First-principles data

Q: What does ωB97X-D3(BJ) give for vapor-phase H₂S addition to RuOF₄ producing Ru(OH)(SH)F₄ (remark: spin-contaminated)?
A: The Hirshfeld charge on Ru in the product is 0.84 e.